Task: estimate the SCAN+rVV10 result for InAlGaN3 (space group Pmn2_1, no. 31) (remark: doubtful: it includes the strain energy of another functional's geometry).
Answer: energy of mixing from InGa2N3 and InAl2N3 in the Pmn21 structure -8.629 meV/atom